{"compound": "NbSiC2", "space_group": "P3m1", "system": "neutral niobium vacancy defect (VNb) (site 1 of 2), 32-atom simulation cell, with respect to the elemental phases", "method": "DFT-PBE", "remark": "doubtful: it includes the strain energy of another functional's geometry", "formation energy [eV]": 3.53}
{"compound": "InBSb2", "space_group": "P-4m2", "method": "DFT-PBEsol", "density of states within about 0.4 eV of the Fermi level [states/eV per atom]": 0.177}
{"compound": "Mg2Zn5O7", "space_group": "R3m", "system": "aluminum-for-zinc substitution (AlZn) (site 5 of 5), 1 out of 15", "method": "AM05", "remark": "doubtful: it includes the strain energy of another functional's geometry", "substitution energy [eV]": -2.60}
{"compound": "MnP-type palladium monosilicide", "system": "(010) surface, thickness t = 6.9 Å", "method": "DFT-PBEsol", "work function [eV]": 4.71}